crystal, symmetry, system, functional, remark, result
Ti4C2SbP, P-6m2, "Ge substituting for Sb, 1 in 4", vdW-DF3-opt1, -, D(E) averaged from about 0.4 eV below to about 0.4 eV above EF 0.469 states/eV per atom
NiCoWTi, Pmmm, -, DFT (r2SCAN), -, D(E) averaged from about 0.4 eV below to about 0.4 eV above EF 0.963 states/eV per atom
Pt2NiAl3, R3m, -, PBEsol+SOC, -, D(E) averaged from about 0.4 eV below to about 0.4 eV above EF 0.512 states/eV per atom
InPd2RhSc4, R-3m, "Au incorporated on the Pd sublattice, site fraction 1/8", HISS, -, D(E) averaged from about 0.4 eV below to about 0.4 eV above EF 0.414 states/eV per atom
Pd4La3Ge4, C2/m, "As incorporated on the Ge sublattice (5-fold site), site fraction 1/12", DFT (r2SCAN), -, D(E) averaged from about 0.4 eV below to about 0.4 eV above EF 0.608 states/eV per atom
Mg2LaZn3, P6/mmm, "Cu substituting for Mg, 1 in 12", vdW-DF-C09, -, D(E) averaged from about 0.4 eV below to about 0.4 eV above EF 0.459 states/eV per atom
Mg2Fe3P, R-3m, -, r²SCAN+rVV10, not the ground state, D(E) averaged from about 0.4 eV below to about 0.4 eV above EF 0.633 states/eV per atom; spin polarization near the Fermi level -39.30 %; largest atomic spin magnetic moment 2.250 μB
β′-Mg9Si5, -, "Ni incorporated on the Si sublattice (site 2 of 3), site fraction 1/10", DFT (PBEsol), -, D(E) averaged from about 0.4 eV below to about 0.4 eV above EF 0.255 states/eV per atom
ordered Mn3Ge0.5Si0.5, P4/mmm, "neutral Si-on-Mn antisite (next to 8 Mn and 4 Si), 32-atom host supercell", DFT (PBEsol), -, D(E) averaged from about 0.4 eV below to about 0.4 eV above EF 1.057 states/eV per atom; spin polarization near the Fermi level 39.70 %; total magnetization of the cell 39.27 μB; largest atomic spin magnetic moment 1.798 μB
cubic perovskite BaMoO3, Pm-3m, "La substituting for Ba, 1 in 8", DFT (r2SCAN), -, D(E) averaged from about 0.4 eV below to about 0.4 eV above EF 0.405 states/eV per atom
Nb2Ba3LiO9, P-3m1, -, HSEsol, -, D(E) averaged from about 0.4 eV below to about 0.4 eV above EF 0.499 states/eV per atom
Pd9TaSb2, P4/mmm, "neutral Ta-on-Pd antisite (site 4 of 4), 24-atom host supercell", DFT (PBEsol), -, D(E) averaged from about 0.4 eV below to about 0.4 eV above EF 0.540 states/eV per atom
PbO2, Pnma, "Te substituting for Pb, 1 in 8", DFT (PBEsol), -, D(E) averaged from about 0.4 eV below to about 0.4 eV above EF 0.141 states/eV per atom
Zn4ScLa3, P4/mmm, -, DFT (LDA), -, D(E) averaged from about 0.4 eV below to about 0.4 eV above EF 0.950 states/eV per atom
In3Te4, R-3m, "Ti incorporated on the In sublattice (site 2 of 2), site fraction 1/12", r²SCAN+D3(BJ), -, D(E) averaged from about 0.4 eV below to about 0.4 eV above EF 0.290 states/eV per atom
Y4C2Te, P21/m, "neutral Te vacancy, 28-atom cell", r²SCAN+D3(BJ), -, D(E) averaged from about 0.4 eV below to about 0.4 eV above EF 0.535 states/eV per atom
Hf2STe3, Pm, "P substituting for Te (site 2 of 3), 1 in 12", DFT (LDA), -, D(E) averaged from about 0.4 eV below to about 0.4 eV above EF 0.235 states/eV per atom
PdNb8, I4/mmm, "neutral Pd-on-Nb antisite (8-fold site), 27-atom host supercell", DFT (PBEsol), -, D(E) averaged from about 0.4 eV below to about 0.4 eV above EF 0.953 states/eV per atom
RuW2HfO8, Cmm2, "Cl incorporated on the O sublattice (site 1 of 4), site fraction 1/16", DFT (r2SCAN), -, D(E) averaged from about 0.4 eV below to about 0.4 eV above EF 0.376 states/eV per atom
Hf5ZrC3N3, Amm2, "neutral C vacancy (next to 6 Hf), 24-atom cell", r²SCAN+SOC, -, D(E) averaged from about 0.4 eV below to about 0.4 eV above EF 0.254 states/eV per atom
Ir2NbTiY, I-4m2, "Au incorporated on the Ir sublattice, site fraction 1/10", DFT (r2SCAN), -, D(E) averaged from about 0.4 eV below to about 0.4 eV above EF 0.653 states/eV per atom
Co4Hf3Si4, Immm, "neutral Co-on-Hf antisite (6-fold site), 33-atom host supercell", DFT (PBEsol), -, D(E) averaged from about 0.4 eV below to about 0.4 eV above EF 0.698 states/eV per atom; spin polarization near the Fermi level -3.64 %; total magnetization of the cell 1.511 μB; largest atomic spin magnetic moment 0.979 μB
InSc2Mg, Cmcm, "Pb incorporated on the In sublattice, site fraction 1/12", mBEEF, -, D(E) averaged from about 0.4 eV below to about 0.4 eV above EF 0.724 states/eV per atom
Bi2SnPd6, Cm, "Sb incorporated on the Sn sublattice, site fraction 1/4", r²SCAN+D3(BJ), -, D(E) averaged from about 0.4 eV below to about 0.4 eV above EF 0.367 states/eV per atom